Computed values

Formula & System & Functional & Remark & Result \\
\hline
otherwise H-saturated 4H-SiC(11$\bar{2}$0) & reaction BH2* → BH* + H* (decomposition of an adsorbed fragment; the group's H moves to a surface C atom that is bonded to its site) at two bonded surface atoms (Si-BH2 and bare C), surface supercell of 1.07 nm² & transition-state theory on rev-vdW-DF2//r2SCAN+rVV10 & r2SCAN+rVV10 missed its lab check on barriers; other bonds change too; the surface rearranged as it relaxed & log10 of the rate constant in s⁻¹ from the start of the path at 1100 °C 6.5; log10 of the rate constant in s⁻¹ from the start of the path at 1350 °C 7.5; log10 of the rate constant in s⁻¹ from the start of the path at 1600 °C 8.3 \\
amorphous SiO$_2$ with a surface OH density of 4.1 nm⁻² & band of the O-H stretch of hydrogen-bonded OH bonded to Si (the lower in wavenumber of 2 such; one mode per cell) at the reacting site before the step O-H* + SiMe2(NMe2)2 → O-SiMe(NMe2)2* + CH4, simulation cell of 1.5 nm² & r2SCAN+rVV10 & such values missed their lab check in r2SCAN+rVV10; one small patch, and a learned potential made the glass & harmonic frequency 3443 1/cm; ω$_{harm}$ (D in place of H) 2510 1/cm \\
gas-phase dissociative electron attachment e⁻ + HfCp(OMe)3 → Hf(OMe)3⁻ + Cp & - & r2SCAN-D4//ωB97X-D3(BJ) & not checked against measurements & reaction threshold energy from thermochemistry at 0 K 3.75 eV \\
gaseous IrCp(PH3) & name: (cyclopentadienyl)(phosphine)iridium & r2SCAN-D4//ωB97X-D3(BJ) & not checked against measurements & vertical ionization energy 6.48 eV; adiabatic ionization energy 6.29 eV; vertical electron affinity EA_v 0.58 eV; adiabatic electron affinity 0.93 eV; VDE of the anion 1.08 eV \\